Computed values

wz-AlN with a cation-site Sc concentration of 33.3%, cell relaxed to zero stress, single Al$_{32}$Sc$_{16}$N$_{48}$ SQS, all units switched together via the layered hexagonal phase by r2SCAN meta-GGA (remark: the same calculation in r2SCAN+rVV10 missed its lab check; real films switch at far lower fields) → intrinsic E$_{c}$ from the steepest slope of the path (forward) 13.5 MV/cm, backward-switching intrinsic E$_{c}$, from the steepest gradient of the energy–polarization path 13.5 MV/cm
polar Pca2₁ phase of Hf$_{0.5}$Zr$_{0.5}$O$_{2}$ with 6.25 cat.% La and 6.25 cat.% Ta, zero stress, single Hf$_{14}$Zr$_{14}$La$_{2}$Ta$_{2}$O$_{64}$ SQS cell, homogeneous polarization switching with polar and spacer layers interchanged by r2SCAN meta-GGA (remark: the same calculation in r2SCAN+rVV10 missed its lab check; another path to the same state is lower; real films switch at far lower fields) → intrinsic E$_{c}$ from the steepest slope of the path (forward) 8.5 MV/cm, backward-switching intrinsic E$_{c}$, from the steepest gradient of the energy–polarization path 9.9 MV/cm
polar o-HfO$_{2}$ with 3.12% of the cations replaced by Ba and 1.56% of the O sites left vacant as compensation, -1% biaxially strained (001) film, disorder represented by a single Hf$_{31}$BaO$_{63}$ SQS, concerted polarization flip via Pbcm as the oxygens pass between cations from one side of their plane to the other by r2SCAN meta-GGA (remark: the same calculation in r2SCAN+rVV10 missed its lab check; real films switch at far lower fields) → intrinsic E$_{c}$ from the steepest slope of the path (forward) 21.9 MV/cm, backward-switching intrinsic E$_{c}$, from the steepest gradient of the energy–polarization path 20.0 MV/cm
wurtzite Al$_{0.75}$Sc$_{0.25}$N doped with Mg on 6.25% of cation sites and charge-compensated by vacancies on 2.08% of the N sites, cell relaxed to zero stress, single Al$_{33}$Sc$_{12}$Mg$_{3}$N$_{47}$ SQS, all units switched together via the layered hexagonal phase by DFT-LDA (remark: the same calculation in r2SCAN+rVV10 missed its lab check; real films switch at far lower fields) → intrinsic E$_{c}$ from the steepest slope of the path (forward) 11.3 MV/cm, backward-switching intrinsic E$_{c}$, from the steepest gradient of the energy–polarization path 8.4 MV/cm
polar o-ZrO$_{2}$ with 3.12% of the cations replaced by Sr and 1.56% of the O sites left vacant as compensation, (111) epitaxial film, biaxial strain of -1%, alloy modelled by one Zr$_{31}$SrO$_{63}$ SQS, spatially uniform switching via a tetragonal structure by DFT (PBEsol) (remark: the same calculation in r2SCAN+rVV10 missed its lab check; real films switch at far lower fields) → intrinsic E$_{c}$ from the steepest slope of the path (forward) 8.0 MV/cm, backward-switching intrinsic E$_{c}$, from the steepest gradient of the energy–polarization path 4.9 MV/cm
polar Pca2₁ phase of ZrO$_{2}$ with 6.25 cat.% Ce, uniform switching with polar-spacer interchange, (001) film, ε$_{biax}$ = -3%, one quasirandom Zr$_{30}$Ce$_{2}$O$_{64}$ cell by DFT-LDA (remark: the same calculation in r2SCAN+rVV10 missed its lab check; real films switch at far lower fields) → intrinsic E$_{c}$ from the steepest slope of the path (forward) 11.9 MV/cm, backward-switching intrinsic E$_{c}$, from the steepest gradient of the energy–polarization path 12.0 MV/cm
polar o-Hf$_{0.5}$Zr$_{0.5}$O$_{2}$ with 6.25% of the cations replaced by Pb and 3.12% of the O sites left vacant as compensation, zero stress, single Hf$_{15}$Zr$_{15}$Pb$_{2}$O$_{62}$ SQS cell, homogeneous polarization switching with polar and spacer layers interchanged by r2SCAN+rVV10 (remark: this method missed its lab check; real films switch at far lower fields) → intrinsic E$_{c}$ from the steepest slope of the path (forward) 11.1 MV/cm, backward-switching intrinsic E$_{c}$, from the steepest gradient of the energy–polarization path 3.7 MV/cm
polar o-Hf$_{0.5}$Zr$_{0.5}$O$_{2}$ with 3.12% of the cations replaced by Ca and 1.56% of the O sites left vacant as compensation, (111) epitaxial film, biaxial strain of +1%, alloy modelled by one Zr$_{16}$Hf$_{15}$CaO$_{63}$ SQS, spatially uniform switching via a tetragonal structure by r2SCAN meta-GGA (remark: the same calculation in r2SCAN+rVV10 missed its lab check; real films switch at far lower fields) → intrinsic E$_{c}$ from the steepest slope of the path (forward) 10.9 MV/cm, backward-switching intrinsic E$_{c}$, from the steepest gradient of the energy–polarization path 7.3 MV/cm
wz-AlN with a cation-site B concentration of 8.33%, (0001) layer under equibiaxial strain of 0%, one Al$_{44}$B$_{4}$N$_{48}$ special quasi-random cell, domain-wall-free polarity inversion through the h-BN-like layered structure by DFT (PBEsol) (remark: the same calculation in r2SCAN+rVV10 missed its lab check; real films switch at far lower fields) → intrinsic E$_{c}$ from the steepest slope of the path (forward) 33.9 MV/cm, backward-switching intrinsic E$_{c}$, from the steepest gradient of the energy–polarization path 34.2 MV/cm
ZnO in the B4 (wurtzite) structure, (0001) thin film, in-plane biaxial strain -3%, homogeneous ferroelectric switching along the path through the planar h-BN-like configuration by DFT (PBEsol) (remark: the same calculation in r2SCAN+rVV10 missed its lab check; real films switch at far lower fields) → intrinsic E$_{c}$ from the steepest slope of the path (forward) 46.6 MV/cm, backward-switching intrinsic E$_{c}$, from the steepest gradient of the energy–polarization path 46.6 MV/cm
polar o-HfO$_{2}$ with 9.38% of the cations replaced by Co and 4.69% of the O sites left vacant as compensation, σ = 0, Hf$_{29}$Co$_{3}$O$_{61}$ SQS (one configuration), homogeneous P reversal through P4_2/nmc by r2SCAN+rVV10 (remark: this method missed its lab check; real films switch at far lower fields) → intrinsic E$_{c}$ from the steepest slope of the path (forward) 7.9 MV/cm, backward-switching intrinsic E$_{c}$, from the steepest gradient of the energy–polarization path 5.3 MV/cm
polar Pca2₁ phase of ZrO$_{2}$ with 6.25 cat.% Ga and F on 3.12% of anion sites, 0 GPa, one Zr$_{30}$Ga$_{2}$O$_{62}$F$_{2}$ quasirandom supercell, spatially uniform +P to −P switching, cross-plane oxygen motion through Pbcm by DFT (PBEsol) (remark: the same calculation in r2SCAN+rVV10 missed its lab check; real films switch at far lower fields) → intrinsic E$_{c}$ from the steepest slope of the path (forward) 11.7 MV/cm, backward-switching intrinsic E$_{c}$, from the steepest gradient of the energy–polarization path 11.7 MV/cm
polar Pca2₁ phase of ZrO$_{2}$ with 6.25 cat.% Y and 6.25 cat.% Nb, 0 GPa, one Zr$_{28}$Y$_{2}$Nb$_{2}$O$_{64}$ quasirandom supercell, spatially uniform +P to −P switching, cross-plane oxygen motion through Pbcm by r2SCAN+rVV10 (remark: this method missed its lab check; real films switch at far lower fields) → intrinsic E$_{c}$ from the steepest slope of the path (forward) 13.4 MV/cm, backward-switching intrinsic E$_{c}$, from the steepest gradient of the energy–polarization path 13.4 MV/cm
polar Pca2₁ phase of HfO$_{2}$ with 12.5 cat.% Gd and 12.5 cat.% Nb, zero stress, single Hf$_{24}$Gd$_{4}$Nb$_{4}$O$_{64}$ SQS cell, homogeneous polarization switching with polar and spacer layers interchanged by DFT (PBEsol) (remark: the same calculation in r2SCAN+rVV10 missed its lab check; real films switch at far lower fields) → intrinsic E$_{c}$ from the steepest slope of the path (forward) 9.2 MV/cm, backward-switching intrinsic E$_{c}$, from the steepest gradient of the energy–polarization path 12.9 MV/cm
polar o-HfO$_{2}$ with 6.25% of the cations replaced by Al and 1.56% of the O sites left vacant as compensation, -2% biaxially strained (001) film, disorder represented by a single Hf$_{30}$Al$_{2}$O$_{63}$ SQS, concerted polarization flip via Pbcm as the oxygens pass between cations from one side of their plane to the other by r2SCAN meta-GGA (remark: the same calculation in r2SCAN+rVV10 missed its lab check; real films switch at far lower fields) → intrinsic E$_{c}$ from the steepest slope of the path (forward) 18.6 MV/cm, backward-switching intrinsic E$_{c}$, from the steepest gradient of the energy–polarization path 15.4 MV/cm
wz-AlN with a cation-site Sc concentration of 41.7%, (0001) layer under equibiaxial strain of -2%, one Al$_{28}$Sc$_{20}$N$_{48}$ special quasi-random cell, domain-wall-free polarity inversion through the h-BN-like layered structure by r2SCAN+rVV10 (remark: this method missed its lab check; real films switch at far lower fields) → intrinsic E$_{c}$ from the steepest slope of the path (forward) 26.7 MV/cm, backward-switching intrinsic E$_{c}$, from the steepest gradient of the energy–polarization path 26.9 MV/cm